First-principles data

trigonal lanthanum thallium iodide LaTlI [P-3m1, trigonal] by r²SCAN+D3(BJ) -> electron effective mass 0.78 m_e
Cs2SnCl2At2 [I4/mmm] by DFT-r2SCAN -> electron effective mass 0.29 m_e
Ca4H3F5 [Pm] by DFT-PBEsol -> electron effective mass 1.35 m_e
Sr4SbAsBr2 [I-4m2] by GLLB-SC -> electron effective mass 0.44 m_e
Li2SrAsH [Cmcm] by DFT-HSE06 -> electron effective mass 0.73 m_e
rhombohedral tin sesquioxide (Sn2O3) [R-3, rhombohedral], free-standing 2D crystal, 2 layers thick by SOGGA -> electron effective mass 0.91 m_e
monoclinic ordered PtSe0.25S1.75 [Pm, monoclinic] by r²SCAN+D3(BJ) (remark: doubtful) -> electron effective mass 0.49 m_e
monoclinic BrClZr [P21/m, monoclinic], free-standing 2D crystal, 1-layer-thick film by rVV10 (remark: doubtful) -> electron effective mass 0.57 m_e